{"formula": "AlAuC₂N₄", "sg": "C2/m", "case": "neutral nitrogen-site vacancy (VN) (site 1 of 2), supercell size: 24 atoms", "xc": "PBE", "avg. 1NN radial relaxation around the defect (+ outward, − inward) [Å]": 0.064, "maximum displacement of a host atom from its unrelaxed position [Å]": 0.605}
{"formula": "Hf₂CN", "sg": "P-3m1", "case": "(10-10)-oriented surface, 5.5 Å thick", "xc": "PBEsol", "vacuum work function [eV]": 3.5}
{"formula": "Nb₃Ta₂TiN₆", "sg": "P3m1", "xc": "vdW-DF-cx", "N(E) within ~0.4 eV of EF [states/eV per atom]": 0.302}
{"formula": "Au₄Co₄YLaAs₄", "sg": "Pm", "xc": "AM05", "remark": "doubtful: it includes the strain energy of another functional's geometry", "E_f [eV/atom]": -0.3}